Computed values

With r²SCAN ΔSCF on HSE06 geometries, we obtain for a Hf atom (bonded to 6 O at 1.92 to 2.23 Å; 3.0 Å from the defect's centre; 5.9 Å into the amorphous HfO2 from the interface) at interstitial H (charge +1; 4.7 Å into the amorphous HfO2 from the interface) in a stack of amorphous HfO2 on amorphous Al2O3 (remark: atoms' shifts narrowly missed their lab check; one small model of the interface; the frozen core made Hf's shifts 21% too large in test molecules) a Hf 4f chemical shift from the average binding energy in the bulk-like region of the amorphous HfO₂ in the absence of the defect of -0.16 eV.
With PBEsol ΔSCF on HSE06 geometries, we obtain for a Hf atom (bonded to 6 O at 2.00 to 2.67 Å and 1 H at 2.15 Å; bonded to the added H; 1.2 Å into the monoclinic HfO2 from the interface) at an O vacancy with added 2 H (charge +2; 0.1 Å into the monoclinic HfO2 from the interface) in a stack of monoclinic HfO2(001) on amorphous SiO2 (remark: atoms' shifts narrowly missed their lab check; one small model of the interface; the frozen core made Hf's shifts 21% too large in test molecules) a Hf 4f XPS chemical shift from the mean line inside the monoclinic HfO₂ layer of the defect-free stack of 1.13 eV, an initial-state term of ΔEB(Hf 4f) relative to the mean EB inside defect-free monoclinic HfO₂ of 1.07 eV and a total minus initial-state Hf 4f binding-energy shift, both referenced to the average inside monoclinic HfO₂ without the defect of 0.06 eV.
With r²SCAN ΔSCF, we obtain for a Hf atom (bonded to 6 O at 1.98 to 2.29 Å; bonded to the added O; 3.0 Å into the monoclinic HfO2(010) from the electrode's outer plane) at interstitial O (2.0 Å into the monoclinic HfO2(010) from the electrode's outer plane) in a stack of monoclinic HfO₂(010) sandwiched between TiN(001) electrodes with an excess of 3.7 O atoms/nm² (remark: atoms' shifts narrowly missed their lab check; one small model of the interface; includes a wider rearrangement of the stack; the frozen core made Hf's shifts 21% too large in test molecules) a Hf 4f core-level shift relative to the same atom in the defect-free structure of -0.54 eV.
With PBEsol ΔSCF on r²SCAN geometries, we obtain for the Au interstitial in baddeleyite-type HfO₂ (charge +1, atom: Hf with 7 O at 2.06 to 2.25 Å and 1 Au at 2.65 Å, 2.7 Å from the defect) (remark: such values missed their lab check, which had only other elements; the frozen core may make Hf's shifts 10 to 20% too large) a Hf 4f core-electron binding energy shift (ΔCEBE) relative to the pristine lattice of 0.24 eV.
Calculations on interstitial O in HfO₄Zr in Pc, no. 7 (polar orthorhombic phase, Hf and Zr in alternate (001) planes, charge -2, atom: Hf with 8 O at 2.06 to 2.32 Å, 2.1 Å from the defect) with HSE06 ΔSCF on r²SCAN geometries (remark: such values missed their lab check, which had only other elements; the frozen core may make Hf's shifts 10 to 20% too large) yield a Hf 4f core-electron binding energy shift (ΔCEBE) relative to the pristine lattice of -0.57 eV.
With HSE06 ΔSCF, we obtain for a Hf atom (bonded to 7 O at 2.04 to 2.28 Å; 2.5 Å from the defect's centre; 1.4 Å into the orthorhombic Hf0.5Zr0.5O2 from the interface) at an O vacancy (charge 0; 0.7 Å into the amorphous SiO2 from the interface) in a stack of orthorhombic Hf₀.₅Zr₀.₅O₂(100)/amorphous SiO₂ stack (remark: atoms' shifts narrowly missed their lab check; one small model of the interface; the alloy is an ordered stand-in; atoms move off their sites; the frozen core made Hf's shifts 21% too large in test molecules) a core-level Hf 4f binding-energy shift (relative to the mean line inside the orthorhombic Hf0.5Zr0.5O2 without the defect) of 0.21 eV.
With PBEsol ΔSCF on HSE06 geometries, we obtain for a Hf atom (bonded to 6 O at 2.01 to 2.20 Å; 5.0 Å into the amorphous HfO2 from the SiO2/HfO2 interface nearest the channel's upper face) in a stack of HfO2/SiO2 on Si(110) (remark: atoms' shifts narrowly missed their lab check; one small model of the interface; a final state kept from drawing electrons into an empty level; the frozen core made Hf's shifts 21% too large in test molecules) a Hf 4f core-level shift with respect to the mean binding energy in the a-HfO₂ interior of 0.14 eV, an initial-state ΔBE(Hf 4f) vs. mean line in the a-HfO₂ interior of 0.19 eV and a final-state screening component of the Hf 4f XPS shift from the mean line in the bulk-like region of the amorphous HfO₂ of -0.05 eV.
Calculations on a Hf atom (bonded to 6 O at 2.04 to 2.24 Å and 1 Hf at 3.73 Å; 2.1 Å from the defect's centre; 6.0 Å into the amorphous HfO2 from the interface) at an O vacancy (charge 0; 4.4 Å into the amorphous HfO2 from the interface) in a stack of amorphous In₃GaZn₂O₈ with an amorphous HfO₂ overlayer with HSE06 ΔSCF (remark: atoms' shifts narrowly missed their lab check; one small model of the interface; the frozen core made Hf's shifts 21% too large in test molecules) yield a Hf 4f chemical shift from the average binding energy in the bulk-like region of the amorphous HfO₂ in the absence of the defect of -0.70 eV.
With r²SCAN ΔSCF on HSE06 geometries, we obtain for a Hf atom (bonded to 5 O at 1.97 to 2.21 Å and 1 Sb at 3.34 Å; bonded to the added Sb; 2.4 Å into the amorphous HfO2 from the interface) at a Si dangling bond (backed by three Si) with Sb in place of the Si (charge 0; 0.3 Å into the Si from the interface) in a stack of HfO₂/Si(001) (remark: atoms' shifts narrowly missed their lab check; one small model of the interface; without the defect, a final state kept from drawing electrons into an empty level; the frozen core made Hf's shifts 21% too large in test molecules) a Hf 4f core-level shift relative to the same atom in the defect-free structure of -0.15 eV.
With r²SCAN ΔSCF on HSE06 geometries, we obtain for a Hf atom (bonded to 6 O at 1.94 to 2.49 Å; 3.0 Å from the defect's centre; 0.6 Å into the amorphous HfO2 from the interface) at an O vacancy with added 2 H (charge +4; 2.1 Å into the amorphous In2O3 from the interface) in a stack of amorphous In₂O₃ with an amorphous HfO₂ overlayer (remark: atoms' shifts narrowly missed their lab check; one small model of the interface; the passivant doesn't stay bonded at the defect; the frozen core made Hf's shifts 21% too large in test molecules) a Hf 4f core-level shift relative to the same atom in the defect-free structure of 0.97 eV.